crystal & system & functional & remark & quadrupole coupling C_Q of ¹¹⁵In [MHz] \\
\hline
reduced-density amorphous InGaZnO4 (ρ = 4.75 g cm⁻³) & In atom (bonded to 4 O; to 5 O without the defect; 2.59 Å from the defect) at an O vacancy holding two H (charge +2; as one H on metal and a hydroxyl; the missing O was bonded to 2 In, 1 Ga and 1 Zn; nearest metals Zn at 2.0 Å, Ga at 2.1 Å, In at 2.6 Å, In at 2.7 Å and Ga at 3.3 Å) & HSE06 on r2SCAN geometries & such values missed their lab check, which had only other elements; a learned potential made the glass & 418 \\